Calculated properties

According to r2SCAN, a Ga atom (bonded to 4 O at 1.78 to 1.86 Å) in low-density amorphous structure of InGaZnO₄ at 4.75 grams per cubic centimetre (defect-free, quenched sample 1) (remark: such values missed their lab check; a learned potential made the glass; the sign means little, as η is near 1) has a quadrupole coupling C_Q of ⁷¹Ga of -13.5 MHz and a field-gradient asymmetry η of 0.90.